Calculated properties

[PBEsol] Pd₇Sn (space group Fm-3m, #225), Sb on the Sn site (Sb_{Sn}), 1 out of 4: ΔE_sub = 0.31 eV
[MACE-MPA-0 (machine-learned potential)] Ti₂MoCo₉ (space group R3m, #160), neutral Co vacancy (V_{Co}) (site 2 of 3), 36-atom cell, chemical potentials of the pure elements: defect formation enthalpy ΔH_f = 1.68 eV
[PBEsol] TaNb₃W₂C₃ (space group P3m1, #156), neutral W on the Ta site (W_{Ta}), 36-site supercell: N(E) within ~0.4 eV of E_F = 0.392 states/eV per atom
[PBEsol] CsLiSeO₄ (space group F-43m, #216): Poisson's ratio (Hill) = 0.327, polycrystalline longitudinal elastic wave velocity v_l = 3.950 km s⁻¹, isotropic aggregate V_S = 2.004 km s⁻¹, θ_D^el = 249.3 K
[HSE06] CsRbLi₂Cd₂Te₄ (space group C222, #21): isotropic aggregate V_S = 1.460 km s⁻¹, θ_D^el = 149.6 K
[HSE12] Ga₂AlAsSe₃ (space group Cm, #8), (010) slab, 3.9 Å thick: calculated energy band gap = 3.75 eV
[r2SCAN] Pt₈GaCu₇ (space group C2/m, #12), close dopant pair: shortest Ga–Ga distance = 3.013 angstrom
[vdW-DF-cx] CuBiO₃ (space group Pnma, #62), (100) slab, 13.2 Å thick: E_vac − E_F = 5.34 eV
[HSE06] Ba₂La₂CoTe₂O₁₂ (space group R-3, #148): calculated energy band gap = 4.11 eV
[vdW-DF-cx] BaSr₂GaO₄F (space group I4/mcm, #140), Ge on the Ga site (Ge_{Ga}), 1 out of 4 (remark: doubtful: the moment doesn't fit the electron count, so bands are partly filled on this k-mesh): net magnetic moment of the simulation cell (spin only) = 0.893 μ_B, max. atomic spin moment m_s = 0.180 μ_B
[HSE06] W₆PdIr (space group Pm-3, #200): formation energy = 0.15 eV atom⁻¹
[AM05] rock-salt PbTe (space group Fm-3m), Ta substituting for Pb, 1 in 16 (remark: doubtful): ΔE_sub = 3.28 eV
[r2SCAN] Na₄Lu₄Se₅S₃ (space group Cm, #8): reciprocal of the direction-averaged inverse hole effective mass = 0.455 m_0, energy of mixing ΔE_mix (reference states: NaLuSe₂ and NaLuS₂, both in space group R-3m) = 9.112 meV/atom
[HSE06] K₂Li₂HfSe₄ (space group C2/m, #12): atomic volume = 24.4 Å³/atom
[HSE12+SOC] Hf₂Si (dihafnium silicide) (space group I4/mcm, #140): N(E) within ~0.4 eV of E_F = 0.271 states/eV per atom
[GFN1-xTB (tight binding)] 2H-niobium(IV) selenide, Mg on the Nb site (Mg_{Nb}), 1 out of 8 (remark: doubtful: it relaxed to a cell whose proportions differ from the given one's by over 8%): N(E) within ~0.4 eV of E_F = 1.005 states/eV per atom
[LDA] MAX-phase Ta₂GaC, Cr on the Ta site (Cr_{Ta}), 1 out of 16: N(E) within ~0.4 eV of E_F = 0.401 states/eV per atom
[r2SCAN+rVV10] Fe₃Pt₄Ni₂ (space group C2/m, #12): N(E) within ~0.2 eV of E_F = 0.600 states/eV per atom, DOS spin polarization near E_F = -56.88 %, max. atomic spin moment m_s = 3.385 μ_B
[rev-vdW-DF2] Ca4BiTe2Br (space group I4/mmm) (remark: doubtful: it includes the strain energy of another functional's geometry): formation energy = -1.56 eV atom⁻¹
[rMS-RPBEl] beta-Sr2SiO4 (space group P21/c): formation energy = -2.90 eV atom⁻¹ [measured: formation enthalpy = -2329 kJ/mol (monoclinic)]
[HSE06] Sc₂Ru₄GaAl (space group P4/mmm, #123), Cd on the Ga site (Cd_{Ga}), 1 out of 4: N(E) within ~0.4 eV of E_F = 0.714 states/eV per atom
[r2SCAN] Ba6O5F (space group C2/m), As substituting for O (site 2 of 3), 1 in 15: ΔE_sub = 3.77 eV
[SevenNet-0 (machine-learned potential)] pseudobrookite Sc₂TiO₅: atomic volume = 12.8 Å³/atom
[PBEsol] Mn₂CoCuZn₄ (space group Pmmm, #47): mean interatomic distance between copper and its 12 nearest neighbouring atoms = 2.591 angstrom
[PBEsol] RbHS (rubidium bisulfide) (space group P2₁/m, #11), (010) slab, 5.0 Å thick: EA = 1.71 eV
[rev-vdW-DF2] TaW2Mo5 (space group I4/mmm): N(E) within ~0.4 eV of E_F = 0.494 states/eV per atom
[PBEsol] Y₂Al (space group Pnma, #62), (010) slab, 10.1 Å thick: N(E) within ~0.2 eV of E_F = 1.137 states/eV per atom
[r2SCAN+SOC] PdNi₂Si₃ (space group P4mm, #99), Sb on the Si site (Sb_{Si}) (site 1 of 6), 1 out of 24: N(E) within ~0.4 eV of E_F = 0.320 states/eV per atom
[PBEsol] NbReS₂Te₂ (space group Imm2, #44): N(E) within ~0.4 eV of E_F = 0.536 states/eV per atom
[HSE06] RhIn₅ (space group Pmma, #51), Zn on the In site (Zn_{In}) (site 1 of 4), 1 out of 20: N(E) within ~0.4 eV of E_F = 0.307 states/eV per atom
[r2SCAN] Fe₁₂PdPt₃ (space group Im-3m, #229): N(E) within ~0.4 eV of E_F = 0.867 states/eV per atom, DOS spin polarization near E_F = -72.51 %, max. atomic spin moment m_s = 3.098 μ_B, local orbital moment on the most magnetic species = 0.063 μ_B, energy of mixing ΔE_mix (reference states: Fe₃Pt and Fe₃Pd, both in space group Pm-3m) = -1.398 meV/atom
[HSE03] Fe₃O₄ (ferrosoferric oxide) (space group I4₁/amd, #141): max. atomic spin moment m_s = 4.139 μ_B [measured: Fe3O4 (Fd-3m): ordered moment = 3.82 μB (for Fe, A site, polarized neutron diffraction)]